Calculated properties

We ran r2SCAN+SOC on Cd2SnSiAs4 (I-42m) and found that its formation energy from the elements is -0.2 eV/atom.
We ran optB88-vdW on Rb2CaSnO4 (P2/m) and found that its formation energy from the elements is -2.2 eV/atom.
When Zr2TaRu6Al3 (Cmmm) is calculated with PBEsol, the formation energy from the elements is -0.6 eV/atom.
When SrCu2Cd (R-3m) is calculated with r2SCAN, the formation energy from the elements is -0.1 eV/atom.